Calculated properties

Crystal  Space group  Functional  Result
NbV₂O₆(110)  P2₁, no. 4  r²SCAN  specific surface energy 0.91 J/m2
PtIn(100)  P2₁3, no. 198  r²SCAN  meta-GGA (r2SCAN) adsorption energy for *H -0.35 eV; meta-GGA (r2SCAN) adsorption energy for *S -0.74 eV; hydrogen adsorption energy minus sulfur adsorption energy with the r2SCAN meta-GGA functional 0.39 eV
MoIn₂₆SnP₂₆(110)  F-43m, no. 216  r²SCAN  ionization energy 5.10 eV
SrW₂O₇  P-1, no. 2  r²SCAN  shear modulus μ 39 GPa; elastic modulus (E) 98 GPa